Computed values

rev-vdW-DF2 predicts that the point defect v_Se[0] (next to 3 Nb) in hexagonal NbWSe4 (P-6m2, no. 187) (24 atoms per supercell) has a mean outward shift of the defect site's first shell of neighbours of 0.171 Å and a largest shift of a host atom of 0.320 Å.

DFT-PBEsol predicts that the point defect Te_Pt[0] in moncheite (PtTe2) (27 atoms per supercell) has a mean outward shift of the defect site's first shell of neighbours of 0.245 Å and a largest shift of a host atom of 0.245 Å.

DFT-PBE predicts that a neutral Zn vacancy in Mg6Zn2BN (P4/mmm) (40-atom cell) has a mean outward shift of the defect site's first shell of neighbours of 0.098 Å and a largest shift of a host atom of 0.158 Å.

DFT-PBEsol gives a neutral Si vacancy in Ru4Ge3Si (R3) (32-atom cell) a mean outward shift of the defect site's first shell of neighbours of 0.031 Å and a largest shift of a host atom of 0.121 Å.

DFT-PBE gives the point defect Ge_Ga[0] in monoclinic Ga2Al2GeO8 (C2/m, no. 12) (26 atoms per supercell) a mean outward shift of the defect site's first shell of neighbours of 0.029 Å and a largest shift of a host atom of 0.067 Å.

DFT-PBE gives the point defect v_Zn[0] in monoclinic ordered Mg0.6Zn0.4O (C2/m, no. 12) (30 atoms per supercell) a mean outward shift of the defect site's first shell of neighbours of 0.132 Å and a largest shift of a host atom of 0.162 Å.

DFT-PBEsol predicts that the point defect v_Ga[0] in tetragonal InGa2Sb3 (I-4m2, no. 119) (30 atoms per supercell) has a mean outward shift of the defect site's first shell of neighbours of -0.384 Å and a largest shift of a host atom of 0.453 Å.

DFT-PBE gives the point defect S_Se[0] (next to 2 Hg and 2 Mg) in orthorhombic ordered Mg0.75Hg0.25S0.5Se0.5 (Pmm2, no. 25) (32 atoms per supercell) a mean outward shift of the defect site's first shell of neighbours of -0.090 Å and a largest shift of a host atom of 0.108 Å.

DFT-PBE gives the point defect Se_Zn[0] (site 5 of 5) in trigonal CdZn5S4Se2 (P3m1, no. 156) (36 atoms per supercell) a mean outward shift of the defect site's first shell of neighbours of 0.175 Å and a largest shift of a host atom of 0.218 Å.

DFT-PBE gives the point defect v_Si[0] (next to 5 Si and 5 Ti) in monoclinic ordered TiGe0.5Si1.5 (C2, no. 5) (36 atoms per supercell) a mean outward shift of the defect site's first shell of neighbours of -0.011 Å and a largest shift of a host atom of 0.132 Å.

DFT-PBEsol predicts that the point defect Si_Ir[0] in orthorhombic TiIrSi (Pnma, no. 62) (24 atoms per supercell) has a mean outward shift of the defect site's first shell of neighbours of 0.066 Å and a largest shift of a host atom of 0.133 Å.

DFT-PBEsol predicts that the point defect v_C[0] (next to 4 Hf and 2 Zr) in orthorhombic ordered Hf0.5Zr0.5C (Pmmn, no. 59) (32 atoms per supercell) has a mean outward shift of the defect site's first shell of neighbours of 0.077 Å and a largest shift of a host atom of 0.084 Å.

DFT-r2SCAN predicts that the point defect v_O[0] (site 3 of 3) in rhombohedral ordered Mg0.8Zn0.2O (R-3m, no. 166) (40 atoms per supercell) has a mean outward shift of the defect site's first shell of neighbours of 0.012 Å and a largest shift of a host atom of 0.013 Å.

DFT-PBE gives the point defect v_Al[0] in trigonal BaCdAlSi2 (P3m1, no. 156) (30 atoms per supercell) a mean outward shift of the defect site's first shell of neighbours of -0.785 Å and a largest shift of a host atom of 2.770 Å.

DFT-PBE predicts that the point defect Sn_Ge[0] in rhombohedral ordered Si0.5Ge0.25Sn0.25 (R3m, no. 160) (52 atoms per supercell) has a mean outward shift of the defect site's first shell of neighbours of 0.140 Å and a largest shift of a host atom of 0.142 Å.

DFT-r2SCAN predicts that the point defect v_Fe[0] in α-FeF3 (32 atoms per supercell) (remark: not the ground state) has a mean outward shift of the defect site's first shell of neighbours of 0.194 Å and a largest shift of a host atom of 0.224 Å.

DFT-r2SCAN gives the point defect v_As[0] (site 2 of 5) in monoclinic ordered InP0.375As0.625 (Pm, no. 6) (32 atoms per supercell) a mean outward shift of the defect site's first shell of neighbours of -0.179 Å and a largest shift of a host atom of 0.560 Å.

DFT-PBEsol gives the point defect v_Sc[0] (site 2 of 2) in rhombohedral YSc2Al2N5 (R3m, no. 160) (40 atoms per supercell) a mean outward shift of the defect site's first shell of neighbours of 0.106 Å and a largest shift of a host atom of 0.134 Å.

PBE+D3(BJ) gives the point defect Se_Si[0] in orthorhombic SiSe2 (36 atoms per supercell) a mean outward shift of the defect site's first shell of neighbours of 0.223 Å and a largest shift of a host atom of 0.393 Å.

DFT (LDA) gives the point defect v_Ba[0] in hexagonal BaCuP (P63/mmc, no. 194) (24 atoms per supercell) a mean outward shift of the defect site's first shell of neighbours of -0.016 Å and a largest shift of a host atom of 0.059 Å.

DFT-PBE predicts that the point defect v_Al[0] (next to 1 As and 3 P) in triclinic Ga3Al3P5As (P1, no. 1) (24 atoms per supercell) has a mean outward shift of the defect site's first shell of neighbours of -0.039 Å and a largest shift of a host atom of 0.257 Å.

DFT-PBE predicts that the point defect v_Si[0] (site 4 of 5) in monoclinic Si5C (C2/m, no. 12) (24 atoms per supercell) has a mean outward shift of the defect site's first shell of neighbours of -0.490 Å and a largest shift of a host atom of 1.607 Å.

DFT-PBEsol predicts that the point defect Zr_Mn[0] in C15 ZrMn2 (Fd-3m, no. 227) (24 atoms per supercell) has a mean outward shift of the defect site's first shell of neighbours of 0.118 Å and a largest shift of a host atom of 0.118 Å.

PBE+D3(BJ) gives the point defect v_S[0] (next to 3 Ti) in hexagonal TiMoS4 (P-6m2, no. 187) (24 atoms per supercell) a mean outward shift of the defect site's first shell of neighbours of 0.220 Å and a largest shift of a host atom of 0.579 Å.